Simulation summary

r2SCAN+rVV10 gives a V adatom on Mo(110) (remark: functionals disagree on its spin) a distance to the nearest Mo atom (at the easiest hop's saddle) of 2.42 Å, a height above the clean surface's outermost atom (at the easiest hop's saddle) of 1.93 Å, a Bader charge (at the easiest hop's saddle) of 0.42 e and a magnitude of its Hirshfeld spin moment (at the easiest hop's saddle) of 2.42 μB.